Formula & System & Functional & Remark & Result \\
\hline
amorphous In-Zn oxide (In:Zn = 2:1) & In atom (bonded to 5 O; to 6 O without the defect; 2.55 Å from the defect) at an O vacancy holding one H (charge -1; as H on metal; the missing O was bonded to 3 In and 1 Zn; nearest metals In at 1.9 Å, In at 2.1 Å, In at 2.6 Å, Zn at 2.7 Å and In at 2.9 Å) & DFT-r2SCAN & not checked against measurements; a learned potential made the glass; it may ionize in a larger cell; metals trap two of the electrons, and in HSE06 such forms are almost never as stable as charge +1; without the cell's charged background, about 0.2 eV higher per unit of positive charge; with the core hole its sign may differ & In 1s binding energy shift without final-state effects, relative to the In average in the defect-free film 0.59 eV; ΔE$_{B}$(In 1s, initial state) with respect to the same site in the defect-free cell 0.31 eV \\
the reaction CH3CH2OH* → CH2CH2OH* + H* on Mo(110) precovered with 2.3 acac per nm² & 1.75 nm² cell, acac: acetylacetonate & rev-vdW-DF2 & not checked against measurements; the layer has a lower arrangement that the search missed & ΔE$_{rxn}$ (species adsorbed separately) -0.13 eV \\
gaseous GeH & name: germylidyne radical & binary-encounter-Bethe (BEB) theory on G0W0 levels//ωB97X-D3(BJ) & not checked against measurements & total electron-impact ionization cross section at 8 eV 0.0654 Å²; total electron-impact ionization cross section at 10 eV 0.514 Å²; total electron-impact ionization cross section at 12 eV 1.23 Å²; total electron-impact ionization cross section at 15 eV 2.18 Å²; total electron-impact ionization cross section at 20 eV 3.40 Å²; total electron-impact ionization cross section at 30 eV 4.65 Å² \\
hydroxylated monoclinic HfO$_{2}$($\bar{1}$11) with 2.3 terminal and 2.3 bridging OH/nm² & reaction W(CO)6 → W(CO)5* + CO (neutral ligand's displacement), cell cross-section 1.31 nm² parallel to the surface & ωB97M-V//r2SCAN+rVV10 & not checked against measurements; a more strongly bound state lies off this path & adsorption energy of the reactant before it reacts (negative values mean binding) -0.97 eV \\
α-cristobalite SiO$_{2}$(101) with a single-silanol density of 4.9 nm⁻² & band of the Si-O stretch of OH bonded to Si (2 modes per cell) at the reacting site before the step Hf-O-H* + InMe3 → Hf-O-InMe2* + CH4 (earlier: HfCl4 binds at O-H and loses Cl as HCl, then H2O replaces the grafted group's Cl with OH, releasing HCl (three times)), cell covering 1.6 square nanometres & r2SCAN+rVV10 & not checked against measurements & infrared intensity per cell for polarization perpendicular to the surface 110 km/mol \\
magnesium at the coincidence-lattice interface between Ru(0001) and the N-terminated (000$\bar{1}$) face of wurtzite-structure AlN & one impurity atom per 0.76 nm², near-coincidence match of 4:3 surface cells, in-plane rotation 30°, misfit accommodated by straining AlN 0.5% and 0.5% & RPBE & the same calculation in r2SCAN missed its lab check; an idealized interface, with no sites tried inside the AlN; includes a transfer of charge that parted faces wouldn't have & Rice-Wang embrittlement energy per solute atom, signed negative for embrittlers and positive for cohesion enhancers, solute ending up on the AlN fracture surface -2.49 eV \\
amorphous In-Zn mixed oxide with a molar In-to-Zn ratio of 1:1 & O atom (bonded to 3 In and 1 Zn; to 3 In without the defect; 2.74 Å from the defect) at interstitial H (charge -1; as H on metal; nearest metals In at 1.8 Å, In at 2.7 Å, Zn at 2.9 Å, In at 2.9 Å and Zn at 3.5 Å) & DFT-r2SCAN & such values missed their lab check; a learned potential made the glass; the structure isn't a minimum in HSE06; usually not the lowest form at this charge & C_Q (e²qQ/h) of ¹⁷O 4.55 MHz; quadrupolar asymmetry parameter η$_{Q}$ 0.47 \\
polar o-Hf$_{0.25}$Zr$_{0.75}$O$_{2}$ with 3.12% of the cations replaced by Mg and 1.56% of the O sites left vacant as compensation & zero stress, one Zr$_{24}$Hf$_{7}$MgO$_{63}$ special quasirandom structure (SQS) & DFT (LDA) & not checked against measurements & average high-frequency dielectric constant ε$_{∞}$ 5.33 \\
theta-Al$_{2}$O$_{3}$ & Hf incorporated on the Al sublattice neighboring N incorporated on the O sublattice, charge -1, spin 1/2, on the Al site with 6 O at a mean 1.93 Å and the O site with 4 Al at a mean 1.93 Å, about Cs symmetry, nucleus: N with 3 Al at 1.80 to 1.95 Å and 1 Hf at 2.02 Å, part of the defect, 2.02 Å from the atom with the most spin & PBEsol on HSE06 geometries & - & ¹⁴N isotropic hyperfine coupling constant 1.89 MHz; dipolar hyperfine coupling T of ¹⁴N (A∥ = A$_{iso}$ + 2T) 0.25 MHz; ¹⁴N quadrupole coupling constant e²qQ/h -1.39 MHz; integrated spin magnetization in the atom's Voronoi volume 0.001 electrons \\
solid Yb(C2H12B2N)2(thf)2 (C2H12B2N has SMILES [BH3-][N+]([BH3-])(C)C) & crystal of discrete molecules packed in P21/c, 4 f.u. in the primitive cell & r2SCAN+rVV10//rev-vdW-DF2 & the same calculation in rev-vdW-DF2 missed its lab check on differences between like compounds; the crystal's bond lengths may be wrong, to judge by measurements & sublimation energy excluding zero-point and thermal contributions 147.5 kJ mol⁻¹; heat of sublimation at 298 K (approximated as static energy − 2RT) 142.6 kJ mol⁻¹ \\
slab model of the orthorhombic Pca21 Hf$_{0.5}$Zr$_{0.5}$O$_{2}$ (010) surface (free-standing, 2 cation layers) & polarization along the c axis, alternating Hf/Zr layers, coverage of 2 H$_{2}$O per 27 Å² on each surface & HSE06 on r2SCAN+rVV10 geometries & not checked against measurements & E$_{rel}$ w.r.t. monoclinic P21/c bulk and H$_{2}$O(g) at 0 K 19.3 meV per cation \\
wet-etch step in which HF and H$_{3}$O⁺ in water jointly break the Si-O bond of the SiO$_{2}$ cluster model Si(OH)$_{3}$-OSi(OH)$_{2}$F & 3 extra explicit H2O, [preassociated etchant] = 1 M, associative mechanism & PBE0-D3(BJ)/SMD//B3LYP-D4 & this method missed its lab check; the change with temperature is unreliable; a lower path may exist & log10 k (Eyring, per bond, k in s⁻¹, 80 °C, 1 M preassociated etchant) 2.0 \\